First-principles data

Calculations on a substitutional Li impurity at the Zn site (LiZn) in InGaZnO4 (P2/m, #10) (ordered cations, spin moment of 2 μB in the +1 charge state and 1 μB in the 0 charge state) with HISS (remark: such values missed their lab check) yield an effective phonon energy ħΩ in charge state +1, along the +1/0 configuration coordinate of 31 meV, a Franck–Condon shift d_FC in charge state 0, from the geometry of charge state +1 of 1.42 eV, a Huang–Rhys factor on the q = 0 potential energy surface, starting from the q = +1 structure of 38, an effective phonon energy ħΩ in charge state 0, along the +1/0 configuration coordinate of 34 meV and an emission linewidth at 0 K for electron capture by the +1 charge state of 0.56 eV.
Calculations on Y on Hf's site in monoclinic HfO2 (P21/c) (net spin 2 μB at charge +1 and 1 μB at charge 0) with HSE06 (remark: the same atoms are lower as another defect; such values missed their lab check) yield an effective phonon energy ħΩ in charge state +1, along the +1/0 configuration coordinate of 22 meV, a Franck–Condon shift d_FC in charge state 0, from the geometry of charge state +1 of 1.25 eV, a Huang–Rhys factor on the q = 0 potential energy surface, starting from the q = +1 structure of 44, an effective phonon energy ħΩ in charge state 0, along the +1/0 configuration coordinate of 24 meV and an emission linewidth at 0 K for electron capture by the +1 charge state of 0.46 eV.